DFT results

| compound | space group | system | method | remark | pair binding energy (negative = bound) [eV] |
|---|---|---|---|---|---|
| Ni₇AgB₄ | Immm, No. 71 | close dopant pair | HSE12s | doubtful: it includes the strain energy of another functional's geometry | -0.087 |
| Mg₇CuPb₄ | Fd3̄m, No. 227 | long dopant–dopant distance | EAM (force field) | - | 0.542 |
| Hg₆Zn₃TeS₅Se₃ | P1, No. 1 | close dopant pair | MACE-MPA-0 (machine-learned potential) | - | -0.174 |
| Ga19Sn2P15Sb6 | Cm | far pair | r²SCAN+rVV10 | doubtful | 0.075 |
| Ge₉S₉AsSe₈ | - | 2D sheet, long dopant–dopant distance | HSE06 | doubtful: it includes the strain energy of another functional's geometry | -1.599 |
| YTa7Se4 | Amm2 | middle pair | LDA | doubtful: it includes the strain energy of another functional's geometry | 0.090 |
| FeCo₁₁Ni₃Cu₃ | P3, No. 143 | long dopant–dopant distance | PET-OMat-S (machine-learned potential) | - | 0.027 |
| Ta7Nb7V7C12P2 | R3 | far pair | LDA | doubtful: it includes the strain energy of another functional's geometry | -0.679 |